Simulation summary

Compound  Case  Method  Mixing enthalpy ΔH_mix with respect to VNbAs2Br2 and VTaAs2Br2 in the same 2D structure [meV per atom]
V2TaNbAs4Br4  two-dimensional structure  SevenNet-0 (machine-learned potential)  -6.811